Formula  System  Method  Remark  Result
Cu-doped Rh(111)/bilayer graphene coincidence interface  one solute atom per 0.81 nm², matched at 13:16 surface cells, rotated by 13.9°, graphene strained by -1.6% and -1.6%  r2SCAN+rVV10  not checked against measurements; an idealized interface, with no sites tried inside the graphene; the host has moments that may be an artifact  free-surface segregation energy from a substitutional site in bulk Rh (negative if bound) (solute on the graphene fracture surface) 3.16 eV
Ta at the coincidence interface of Rh(111) with N-terminated TiN(111)  one solute atom per 1.00 nm², matched at 16:13 surface cells, rotated by 13.9°, TiN strained by -0.4% and -0.4%  r²SCAN  not checked against measurements; an idealized interface, with no sites tried inside the TiN; the host has moments that may be an artifact  free-surface segregation energy of a substitutional solute in rhodium, segregated to the Rh fracture surface (negative if bound) -0.33 eV